- zincite (ZnO), (10-10) face, 8.5 Å thick film: PBE surface energy 0.84 J m⁻²
- hcp Lu (11-20) surface, 6.9 Å thick film: PET-MAD-S 1.6 (machine-learned potential) surface energy 1.26 J m⁻²